- hexagonal Mg<sub>3</sub>Pt<sub>3</sub>Al<sub>2</sub> in P6<sub>3</sub>/mcm, #193, Cd-on-Al substitution, 1 in 8: PBEsol density of electronic states g(E) within roughly 0.4 eV on either side of the Fermi level 0.384 states/eV per atom
- orthorhombic VNiGe (010) in Pnma, #62, 5.4 Å film: r2SCAN density of electronic states g(E) within roughly 0.2 eV on either side of the Fermi level 0.650 states/eV per atom, spin polarization near the Fermi level 38.24 %, highest spin moment of any atom 2.319 Bohr magnetons
- monoclinic TiMo<sub>3</sub>S<sub>2</sub>Se<sub>6</sub> in Cm, #8: GFN1-xTB (tight binding) (remark: doubtful: it relaxed to a cell whose proportions differ from the given one's by over 8%) density of electronic states g(E) within roughly 0.4 eV on either side of the Fermi level 0.436 states/eV per atom
- hexagonal MoTe<sub>2</sub> in P-6m2, #187, isolated sheet, 1 layer: HSE06+BSE E<sub>b</sub> (lowest direct exciton) 0.402 eV, first bright exciton energy E<sub>X</sub> 1.079 eV
- orthorhombic RuCo<sub>2</sub>Ni<sub>3</sub>Al<sub>6</sub> in Pmm2, #25: vdW-DF2 density of electronic states g(E) within roughly 0.4 eV on either side of the Fermi level 0.443 states/eV per atom, spin polarization near the Fermi level 1.79 %
- rhombohedral CaAg<sub>2</sub>Ga (10-10) in R-3m, #166, 3.9 Å film: HSE06 workfunction 3.30 eV
- Zr8N8TeSe3 in Imm2: PET-OMAD-S (machine-learned potential) polycrystalline shear wave velocity 3.378 km s⁻¹, Debye temperature (elastic) 451.7 K
- tetragonal BaMnP (100) in P4/nmm, #129, 5.7 Å film: SevenNet-l3i5 (machine-learned potential) surface energy per unit area 0.49 J/m^2
- MgMnSn in P4/nmm, Cd substituting for Mg, 1 in 8: LDA (remark: doubtful: it includes the strain energy of another functional's geometry) substitutional energy 0.50 eV
- monoclinic Li<sub>3</sub>AlGa<sub>2</sub>O<sub>6</sub> (010) in Cm, #8, 9.2 Å film: r2SCAN ionization potential 6.24 eV
- tetragonal TaNbW<sub>4</sub>Mo<sub>2</sub> in P-4m2, #115, neutral interstitial B, 32-atom cell: r2SCAN density of electronic states g(E) within roughly 0.4 eV on either side of the Fermi level 0.426 states/eV per atom
- Mn3Sn, (10-10) film, about 9 Å thick: HSE06 density of electronic states g(E) within roughly 0.2 eV on either side of the Fermi level 0.449 states/eV per atom, spin polarization near the Fermi level -29.67 %, highest spin moment of any atom 3.860 Bohr magnetons
- trigonal CuGaTe<sub>2</sub> (11-20) in P3m1, #156, 8.5 Å film: r2SCAN ionization potential 4.76 eV
- tetragonal SrTaIr<sub>2</sub>Al in I-4m2, #119, Zn-on-Al substitution, 1 in 5: r2SCAN density of electronic states g(E) within roughly 0.4 eV on either side of the Fermi level 0.649 states/eV per atom
- monoclinic RbKOsO<sub>2</sub>F<sub>4</sub> in Cm, #8: HSE06 (remark: doubtful: two programs disagree under PBEsol) atomic volume 16.5 Å³/atom
- rhombohedral LaCuO<sub>3</sub> in R-3c, #167, In-on-Cu substitution, 1 in 8: PBEsol density of electronic states g(E) within roughly 0.4 eV on either side of the Fermi level 0.276 states/eV per atom
- orthorhombic Sr<sub>2</sub>MgGa<sub>3</sub>Sn<sub>4</sub> in C222, #21: MS0 density of electronic states g(E) within roughly 0.4 eV on either side of the Fermi level 0.388 states/eV per atom
- monoclinic Ti<sub>3</sub>VPdSi<sub>3</sub> in Pm, #6, neutral vanadium antisite on the Pd site, 32-atom cell: r²SCAN-L density of electronic states g(E) within roughly 0.4 eV on either side of the Fermi level 0.777 states/eV per atom
- orthorhombic MgCd<sub>2</sub>Hg<sub>2</sub>S<sub>5</sub> in Imm2, #44: r²SCAN+D3(BJ)-ATM+SOC theoretical band-gap energy 0.94 eV
- beta-MoSi<sub>2</sub> in P6<sub>2</sub>22, #180, Hf-on-Mo substitution, 1 in 9: M05-2X theoretical largest gap near E<sub>F</sub> 1.373 eV, theoretical occupied-unoccupied gap 1.373 eV
- trigonal Ta<sub>2</sub>Mo in P-3m1, #164, Zr-on-Ta substitution (next to 6 Mo and 2 Ta), 1 in 24: HSE06 density of electronic states g(E) within roughly 0.4 eV on either side of the Fermi level 0.814 states/eV per atom
- hexagonal Ti<sub>3</sub>AlN<sub>2</sub> in P6<sub>3</sub>/mmc, #194, neutral missing Al atom, 48-atom cell: PBEsol density of electronic states g(E) within roughly 0.4 eV on either side of the Fermi level 0.553 states/eV per atom
- tetragonal In<sub>3</sub>GaAs<sub>3</sub>P in P4/mmm, #123: HSE06 theoretical band-gap energy 0.00 eV
- tetragonal CaNi<sub>2</sub>Ga<sub>2</sub> (100) in I4/mmm, #139, 4.1 Å film: r2SCAN (remark: doubtful) density of electronic states g(E) within roughly 0.2 eV on either side of the Fermi level 0.417 states/eV per atom
- tetragonal ScAg<sub>4</sub> in I4/m, #87: PBEsol density of electronic states g(E) within roughly 0.4 eV on either side of the Fermi level 0.336 states/eV per atom
- tetragonal Zr<sub>2</sub>InAl in P4/mmm, #123: PBEsol density of electronic states g(E) within roughly 0.2 eV on either side of the Fermi level 0.737 states/eV per atom, mean carrier speed at the Fermi energy 3.868 10⁵ m/s, Hill-averaged shear modulus G<sub>H</sub> 54.66 GPa, Young's modulus E in the Hill approximation 140.0 GPa, elastic stiffness constant C<sub>11</sub> 173.4 GPa, elastic stiffness constant C<sub>12</sub> 74.24 GPa
- rhombohedral AgAl<sub>6</sub> in R-3m, #166: PBEsol wavenumber of the lowest-lying optical phonon at the Brillouin zone centre (negative if imaginary) 55.79 cm^-1
- alpha-cristobalite SiO<sub>2</sub>, Pb-on-Si substitution, 1 in 8: PBEsol theoretical largest gap near E<sub>F</sub> 3.587 eV, theoretical occupied-unoccupied gap 2.457 eV; vs measured: undoped SiO2 (α-quartz, P3121): band gap = 8.9 eV
- tetragonal CaNiGa<sub>6</sub> in P4/mmm, #123, Zn-on-Ga substitution (5-fold site), 1 in 24: r2SCAN (remark: doubtful: the average over energy may be far from the value at the Fermi level itself, and can even change the other way) density of electronic states g(E) within roughly 0.4 eV on either side of the Fermi level 0.259 states/eV per atom
- monoclinic Si<sub>2</sub>S<sub>3</sub>Se in Cm, #8, O-on-S substitution (site 1 of 3), 4.17% O: HSE12s+SOC theoretical largest gap near E<sub>F</sub> 3.798 eV, theoretical occupied-unoccupied gap 3.798 eV
- cubic KLi<sub>7</sub>O<sub>4</sub> in P-43m, #215: TPSSh (remark: doubtful: it includes the strain energy of another functional's geometry) mixing energy relative to Li<sub>2</sub>O and K<sub>2</sub>O in the Fm-3m structure 227.0 meV atom⁻¹
- BaCaCoNaN in Imma: r2SCAN (remark: doubtful: the cell and its end members may not have kept one structure) mixing energy relative to Ba<sub>2</sub>CoNaN and Ca<sub>2</sub>CoNaN in the P4/mmm structure 51.83 meV atom⁻¹